DFT results

Within LDA (VWN), tetragonal Mn3Fe13 in P4/mmm (+1.5% biaxial strain in the (001) plane) is found to have an electronic density of states near the Fermi level (within about 0.4 eV) of 1.226 states/eV per atom, a spin polarisation of the electronic states near the Fermi level of 39.13 % and a highest spin moment of any atom of 2.211 μB. Within optB88-vdW, trigonal Al2Ta3Ti3C4 in P-3m1 (+1.6% biaxial strain in the (11-20) plane) is found to have an electronic density of states near the Fermi level (within about 0.4 eV) of 0.305 states/eV per atom. NbWAl10 in P312 (+3% biaxial strain in the (0001) plane, other dimensions held) was studied in PBE (remark: doubtful), where its electronic density of states near the Fermi level (within about 0.4 eV) equals 0.323 states/eV per atom. monoclinic CdSn3Se4 in C2/m was studied in vdW-DF-C09, where its electronic density of states near the Fermi level (within about 0.4 eV) equals 0.086 states/eV per atom.